{"compound": "CH2CH2OH* on Rh(111) bearing 2.5 pre-adsorbed N,N′-dimethylacetamidinate (Me-amd) ligands per nm²", "system": "1.57 nm² cell, Me-amd: N,N'-dimethylacetamidinate", "method": "rev-vdW-DF2", "remark": "this method missed its lab check on clean surfaces; the clean surface's cell may differ in width", "adsorption energy relative to that on the clean surface (positive = destabilized) [eV]": 0.13}